First-principles data

Within WC, Al2STeSe in Cc (remark: doubtful: it includes the strain energy of another functional's geometry) is found to have an energy of mixing from Al2SSe2 and Al2STe2 in the Imm2 structure of 8.286 meV/atom.
Al4S2Te3Se in P1 was studied in MS2 (remark: doubtful: it includes the strain energy of another functional's geometry), where its energy of mixing from Al2SSe2 and Al2STe2 in the Imm2 structure equals 8.936 meV/atom.